Simulation summary

| Compound | Space group | Theory | Result |
|---|---|---|---|
| Ga4Al | C2/m | PBEsol | minimum optical phonon frequency ω_min at the Γ point (imaginary modes negative) 73.70 cm-1 |
| PbTi2O5 | Pmmn | PBEsol | calculated Eg^dir 2.496 eV |
| InAlSe2 | P-1 | HSE06 | ΔHf -0.78 eV atom⁻¹ |
| In5P2As2Sb | Imm2 | mTASK | calculated Eg^dir 0.539 eV |